| Crystal | Symmetry | Case | Method | Median phonon group velocity (heat-carrying modes, κ_max direction) [km s⁻¹] | Median τph (heat carriers, highest-κ direction) [ps] |
|---|---|---|---|---|---|
| RbNaPb2As2 | P3m1 | at 300 K | r²SCAN+rVV10 | 1.1 | 12 |